Computed values

formula  space group  case  theory  remark  result
m-HfO₂  -  Na-for-Hf substitution, total magnetization (μB): 0 for q = -1, 1 for q = -2  hybrid DFT (HSE06)  one charge is never the lowest (negative U); such values missed their lab check  ΔE_rel at q = -2, initial geometry q = -1 4.54 eV
diamond cubic Si  Fd-3m  interstitial Y, net spin 0 μB at charge +3 and 1 μB at charge +2  DD-r2SCAN  such values missed their lab check  ΔE_rel at q = +3, initial geometry q = +2 0.07 eV; electron–phonon coupling strength (Huang–Rhys factor) in charge state +3, from the geometry of charge state +2 2.4; effective phonon energy ħΩ in charge state +3, along the +3/+2 configuration coordinate 30 meV; ΔE_rel at q = +2, initial geometry q = +3 0.07 eV; electron–phonon coupling strength (Huang–Rhys factor) in charge state +2, from the geometry of charge state +3 2.2; effective phonon energy ħΩ in charge state +2, along the +3/+2 configuration coordinate 30 meV
alpha-quartz SiO2  P3221  P on Si's site, net spin 0 μB at charge +1 and 1 μB at charge 0  hybrid DFT (HSE06)  one charge is never the lowest (negative U); from an extrapolated curve; such values missed their lab check  ΔE_rel at q = 0, initial geometry q = +1 4.15 eV; electron–phonon coupling strength (Huang–Rhys factor) in charge state 0, from the geometry of charge state +1 92
β-Si3N4  P63/m  Pd on Si's site, net spin 2 μB at charge -2 and 1 μB at charge -3  hybrid DFT (HSE06)  such values missed their lab check  ΔE_rel at q = -2, initial geometry q = -3 1.59 eV; ΔE_rel at q = -3, initial geometry q = -2 0.82 eV